Computed values

a-SiO2 with 4.1 F/nm², reaction HfCp(NMe2)3 → Hf(C5H5)(NMe2)2* + NMe2* (opening one of the surface's Si-O bonds; HfCp(NMe2)3 = (cyclopentadienyl)tris(dimethylamido)hafnium), A = 1.45 nm² per cell by ωB97M-V//r²SCAN+rVV10 (remark: not checked against measurements; one patch of a glass that a learned potential made; the slab has a lower form) => reaction energy before product desorption, relative to the separated reactants -1.70 eV
P-doped 2H-MoS2 (P63/mmc) with 2.08% of S sites substituted (7.7×10²⁰ cm⁻³), bulk layered compound, periodic impurities in the neutral charge state, lattice vectors from r2SCAN+rVV10 before doping, SOC off by r²SCAN on r²SCAN+rVV10 geometries (remark: not checked against measurements) => energy of the conduction valley at K relative to the band edge (undoped host) 0.064 eV, change on doping in the energy of the conduction valley at K relative to the band edge 0.004 eV
amorphous Si3N4 terminated with 4.3 F atoms and 4.3 NH groups per nm², etch step (*N)3SiF + H2O(g) → (*N)2SiF(OH) + *NH (H2O breaking the Si-N back bond), attack on the 1.80 Å bond of the Si with pre-reaction bonds to F (1.58 Å) and N (1.73, 1.77, 1.80 Å), in a cell of 1.16 nm² by transition-state theory on RPBE//r²SCAN+rVV10 (remark: r2SCAN+rVV10 missed its lab check on barriers; a higher saddle may lie on the way; its edge-sharing tetrahedra may be unusually reactive; one patch of a glass that a learned potential made; one site of one small amorphous model; the surface is metastable, as it has a lower form) => log₁₀[r(1 Torr, 25 °C)/s⁻¹] for reaction from the gas phase (r per free site) -12.8, log₁₀[r(1 Torr, 250 °C)/s⁻¹] for reaction from the gas phase (r per free site) -6.8, log₁₀[r(1 Torr, 600 °C)/s⁻¹] for reaction from the gas phase (r per free site) -3.5, common logarithm of the rate coefficient in s⁻¹ for crossing the barrier from the adsorbed state at 25 °C -4.6
c-BAs, Zn(i), 1×10²⁰ cm⁻³ of defects in the +2 charge state, neglecting phonon-carrier scattering by r²SCAN + T-matrix and Boltzmann transport (remark: this method missed its lab check on dopants that give free carriers) => phononic thermal conductivity kph at 200 K 185 W/(m K), phononic thermal conductivity kph at 400 K 108 W/(m K), phononic thermal conductivity kph at 600 K 84.7 W/(m K)
clean ruthenium (0001) surface, reaction Hf(NMe2)4 → Hf(NMe2)3* + NMe2* (Hf(NMe2)4 = tetrakis(dimethylamido)hafnium) at a full inhibitor layer of hexafluoroacetylacetone (enol) (bound by Hhfac → C5HO2F6* + ½ H2; 2.5 per nm²), A = 1.57 nm² per cell by r²SCAN+rVV10 (remark: an unconfirmed saddle; the inhibitors move aside, over an unknown barrier) => reacting Hf-N distance at the transition state 2.75 angstrom, reacting Hf-Ru distance at the transition state 4.75 angstrom, reacting N-Ru distance at the transition state 2.27 angstrom
pristine (001) facet of m-HfO2, surface Hf atom (bonded to 6 O, and to Cl of the adsorbate; 1.1 Å below the adsorbate-free surface's top heavy atom) beside reacted SiMe3Cl (split into C3H9Si (on O) and Cl (on Hf)), coverage = 0.95/nm2 by r²SCAN+rVV10 (remark: the surface is metastable, as it has a lower form; other products may be lower) => shortest Hf–O bond length 1.99 angstrom, max. Hf-O bond distance 2.52 angstrom, bond length between surface Hf and adsorbate Cl 2.94 angstrom
bare C54-TiSi2(001), Cl atom (bonded to Si; one of 2 alike) of intact adsorbed SiCl4, coverage 0.64 per nm² by PBEsol ΔSCF on r²SCAN+rVV10 geometries (remark: not checked against measurements; the thin slab distorts; the surface is metastable, as it has a lower form; at best metastable, as a reacted form is lower; a charge-transfer final state, so the main line may lie higher) => Cl 2p3/2 XPS chemical shift referenced to Cl bonded to Si in the free SiCl4 molecule after addition of the adsorbate-free surface's work function -1.96 eV
reduced-density amorphous InGaZnO4 (ρ = 5.53 g cm⁻³), O atom (bonded to 1 In and 2 Zn; 3.63 Å from the defect) at interstitial H (charge +1; as a hydroxyl; nearest metals In at 2.6 Å, Zn at 2.7 Å, In at 2.8 Å, Ga at 3.0 Å and In at 3.1 Å) by LAK on r²SCAN geometries (remark: such values missed their lab check; a learned potential made the glass; the sign means little, as η is near 1) => nuclear quadrupole coupling constant C_Q of ¹⁷O 4.73 MHz
cleavage of adsorbed cyclo[CH(SiI2)CHCHCHCH] into adsorbed cyclopentadienyl and adsorbed SiI2 on the Si-terminated TaSi2(10-12) surface by harmonic transition-state theory on rev-vdW-DF2 (remark: this method missed its lab check on barriers) => log10 of the forward rate constant in s⁻¹ at 200 °C 2.2, log10 of the forward rate constant in s⁻¹ at 300 °C 4.2, log10 of the forward rate constant in s⁻¹ at 400 °C 5.7, log10 of the reverse rate constant in s⁻¹ at 300 °C, per site at unit coverages 6.7
Al1 Ru1 in Pm-3m, under uniaxial strain perpendicular to (100), in-plane lattice parameters fixed by GGA-PBEsol (remark: the structure may change to another form before the highest stress; past the first instability in r2SCAN) => true stress at 27% tensile strain 35.6 GPa, true stress at 30% tensile strain 35.6 GPa, true stress at 33% tensile strain 35.9 GPa, true stress at 36% tensile strain 36.5 GPa, true stress at 39% tensile strain 37.3 GPa, true stress at 42% tensile strain 38.1 GPa
substitutional Cl (Ni site) at the (110) twin boundary of NiSi in the MnP structure, 2.94 at/nm² of solute by r²SCAN (remark: the solute changed the boundary's structure) => nearest-neighbor Cl-Si distance (shortest) 2.14 angstrom, nearest-neighbor Cl-Ni distance (shortest) 2.22 angstrom, q_Bader(Cl solute) -0.82 e, GB expansion along the plane normal, referenced to the clean GB 0.56 angstrom
gas-phase reaction [Cd(OMe)2]2 → 2 Cd(OMe)2 by a collision-limit estimate on PBE0-D3(BJ) (remark: not checked against measurements) => log10 of the upper limit to the high-pressure-limit rate constant (s⁻¹) at 200 °C 2.5, log10 of the upper limit to the high-pressure-limit rate constant (s⁻¹) at 300 °C 5.3, log10 of the upper limit to the high-pressure-limit rate constant (s⁻¹) at 400 °C 7.2
Al(110) surface carrying 1.1 adsorbed chlorine atoms per nm², with no termination before adsorption, surface area of 0.90 nm² per cell by RPBE//r²SCAN+rVV10 (remark: r2SCAN+rVV10 missed its lab check on level shifts) => vacuum level relative to the Fermi level 4.54 eV, Δφ vs. the unmodified surface 0.51 eV
amorphous 1:2:1 indium-gallium-zinc oxide, Ga atom (with a share of the trapped electrons; neighbours O at 1.86, 1.99, 2.03 and 2.07 Å; nearest metal Ga at 2.61 Å; 1.84 Å from the defect) at an O vacancy (charge 0; the missing O was bonded to 3 Ga; nearest metals Ga at 1.6 Å, Ga at 1.8 Å, Ga at 2.4 Å, Zn at 2.7 Å and Ga at 3.5 Å) by LAK on r²SCAN geometries (remark: such values missed their lab check; a learned potential made the glass) => ⁷¹Ga C_Q 20.7 MHz, quadrupolar asymmetry parameter ηQ 0.74
abstraction reaction SiH3N(CH3)2 + CH3 → SiH3N(CH2)(CH3) + CH4 in the gas phase by transition-state theory with Eckart tunneling on PW6B95-D3(BJ)//ωB97X-D3(BJ) => base-10 logarithm of the limiting high-pressure rate constant k∞ in cm³ molecule⁻¹ s⁻¹ at 100 °C -16.0, base-10 logarithm of the limiting high-pressure rate constant k∞ in cm³ molecule⁻¹ s⁻¹ at 200 °C -15.4, base-10 logarithm of the limiting high-pressure rate constant k∞ in cm³ molecule⁻¹ s⁻¹ at 300 °C -15.0, base-10 logarithm of the limiting high-pressure rate constant k∞ in cm³ molecule⁻¹ s⁻¹ at 400 °C -14.6
organosilicate glass (SiCOH) with one methyl group to three Si (modelled as Si30C10O55H30), reaction Si-CH3 + H2O → Si-OH + CH4 of one molecule with one Si-CH3 bond, at one 1.83 Å bond picked as typical, with the attacked Si bonded to O at 1.61, O at 1.62, O at 1.64 and C at 1.83 Å, and the leaving C to 3 H and 1 Si at angles of 110°, 111° and 112° to the bond by r²SCAN on r²SCAN+rVV10 geometries (remark: not checked against measurements; the glass is a bond-switching model) => encounter complex energy relative to the infinitely separated molecule and glass -0.18 eV
diamond cubic Si in Fd-3m, B on Si's site next to interstitial Mn, charge +1, spin 5/2, about C3v symmetry, nucleus: Si with 4 Si at 2.35 to 2.47 Å and 1 Mn at 2.48 Å, 2.48 Å from the atom with the most spin, mean of 3 alike by PBEsol on HSE06 geometries => Voronoi spin population of the atom 0.112 electrons
H3PO4-aided breaking of the Si-Si bond by H2O under aqueous conditions in silicon modeled as the cluster Si(SiH3)(OH)2-SiH3, microsolvated by 3 additional H2O, c(etchant) = 1 mol/L, direct path without an adduct by PBE0-D3(BJ)/SMD//B3LYP-D4 (remark: this method missed its lab check; the change with temperature is unreliable) => log10 k (Eyring, per bond, k in s⁻¹, 80 °C, 1 M etchant) -2.1, log10 k (Eyring, per bond, k in s⁻¹, 160 °C, 1 M etchant) -1.2
magnesium-doped HfO2 in the polar Pca2_1 phase, Mg on 3.12% of cation sites with compensating V_O on 1.56% of O sites, (001) film, -1% biaxial strain, Hf31MgO63 SQS cell, homogeneous polarization switching with polar and spacer layers interchanged by r²SCAN+rVV10 (remark: not checked against measurements) => ferroelectric switching energy barrier 79.9 meV per formula unit, energy difference between the reversed and initial states at fixed dopant positions 21.0 meV per formula unit, half the switched polarization along c 54.1 μC cm⁻²
Al3 Ta1 in I4/mmm, cleavage along the (001) plane, D022 structure, cut between atomic planes 2.12 Å apart, with Al outermost on one side and Ta and Al on the other by RPBE on rescaled r²SCAN geometries (remark: not checked against measurements) => relaxed W_sep (1×1 cell, total for the two surfaces) 3.74 J/m², sum of the unrelaxed surface energies of the two cleavage faces (γ1 + γ2) 3.95 J/m², critical stress σc for rigid cleavage, estimated at the r²SCAN peak-stress opening 26.8 GPa
N5 Ta3 in Cmcm, As(Ta), occupying 8f with 6 N neighbours at an average 2.09 Å by HSE (remark: this charge state isn't settled) => distance between As and its nearest neighbor N in the -2 charge state 1.88 angstrom, off-centre displacement of the As atom at charge -2 0.18 angstrom
monoclinic (P21/c) Hf0.5Zr0.5O2 with S on 6.25% of the anion sites, fully relaxed, single Hf16Zr16O60S4 SQS by r²SCAN+rVV10 (remark: not checked against measurements) => min(apc, bpc, cpc) 5.164 angstrom, intermediate pseudocubic lattice constant 5.213 angstrom, longest pseudocubic lattice parameter 5.297 angstrom
O dangling bond (backed by one Si) near the interface of SiO2 on Si(001), 3.8 Å into the amorphous SiO2 from interface 1, total charge 0, reaction: O-H + H′2 → O-H′ + HH′ by RPBE + transition-state theory with a kT/h prefactor (remark: one path at one site in one model; the reactants have a lower arrangement; the same calculation in HSE06 missed its lab check) => decadic logarithm of the forward rate constant in 1/s, corrected for zero-point energy, at 125 °C -19.3, decadic logarithm of the forward rate constant in 1/s, corrected for zero-point energy, at 400 °C -5.9
Ga1 N1, N(i)-Al(Ga) complex, charge -1, C1 symmetry, local vibrational mode: the 6th highest of 8, in a phonon gap by r²SCAN (remark: its lab check passed, but had no case like this) => ν_harm(¹⁵N) − ν_harm(¹⁴N) for isotopic substitution of the defect N -3.6 cm-1, change in harmonic vibrational wavenumber when one ¹⁴N lying 1.49 Å from the defect's nitrogen is replaced by ¹⁵N -3.4 cm-1